First-principles data

formula & case & functional & remark & XPS chemical shift of Ru 3d5/2 from the substrate component [eV] & Ru 3d5/2 XPS shift due to initial-state effects, measured from the substrate's own peak [eV] & final-state contribution to the Ru 3d5/2 core-level shift relative to the substrate peak [eV] \\
\hline
bare (110) face of RuAl & surface Ru atom (bonded to H, 6 Al and 4 Ru; level with the adsorbate-free surface's top heavy atom; one of 2 alike) beside reacted SiH2Cl2 (split into ClSi (on Ru), 2 × H (on Ru) and Cl (on Al and Ru)), adsorbed at an areal density of 1.00/nm² & r²SCAN ΔSCF on r²SCAN+rVV10 geometries & its lab check passed, but had no case like this; other products may be lower & -0.05 & 0.04 & -0.09 \\